Simulation summary

Calculations on a freestanding HfO2 membrane with (100) faces and 6 cation layers, derived from the monoclinic P21/c polymorph (with 2 × (O replaced by 2 F) on each face per 27 Å² cell) with r²SCAN+rVV10 (remark: the same calculation in HSE06 missed its lab check; the k-mesh can miss a band edge) yield an ionisation energy (from the bulk band edge, mean of both faces) of 7.55 eV.